| formula | symmetry | theory | result |
|---|---|---|---|
| tetragonal ordered In$_{0.5}$Al$_{0.5}$As$_{0.25}$Sb$_{0.75}$ | P$\bar{4}$m2 | DFT-r2SCAN | reciprocal of the direction-averaged inverse hole effective mass 0.111 m₀; Voigt–Reuss–Hill shear modulus 28.41 GPa; VRH-averaged elastic modulus E 72.34 GPa; C$_{11}$ 97.66 GPa; C$_{12}$ 23.05 GPa |
| trigonal Hg$_{3}$Mg$_{3}$Se$_{4}$Te$_{2}$ | P3m1 | DFT (LDA) | computed bandgap 0.00 eV |